rhombohedral Rb2SrCr2O8 (R-3m) was studied in r2SCAN, where its principal EFG component Vzz at the Rb site equals -4.64 ×10²¹ V/m², its ηQ(Rb) equals 0.00, its abs(CQ) for Rb equals 15.0 MHz, its highest nuclear quadrupole resonance frequency of rubidium equals 7.49 MHz, its principal EFG component Vzz at the Sr site equals -10.4 ×10²¹ V/m² and its ηQ(Sr) equals 0.00.
Within r²SCAN+rVV10, monoclinic CsTlCdSe2 (C2/m) is found to have a principal EFG component Vzz at the Cs site of -4.22 ×10²¹ V/m², a ηQ(Cs) of 0.65, an abs(CQ) for Cs of 0.350 MHz, a highest nuclear quadrupole resonance frequency of cesium of 0.072 MHz, a principal EFG component Vzz at the Tl site of -12.5 ×10²¹ V/m² and a ηQ(Tl) of 0.72.
Within r2SCAN, tetragonal Y2AlGe2 (P4/mbm) is found to have a principal EFG component Vzz at the Y site of 3.59 ×10²¹ V/m², a ηQ(Y) of 0.66, a principal EFG component Vzz at the Al site of -1.32 ×10²¹ V/m², a ηQ(Al) of 0.00, an abs(CQ) for Al of 4.68 MHz and a highest nuclear quadrupole resonance frequency of aluminum of 1.41 MHz.
monoclinic C14H11Cl2N (P21) was studied in r²SCAN+rVV10, where its principal EFG component Vzz at the N site equals -9.51 ×10²¹ V/m², its ηQ(N) equals 0.24, its abs(CQ) for N equals 4.70 MHz and its highest nuclear quadrupole resonance frequency of nitrogen equals 3.81 MHz.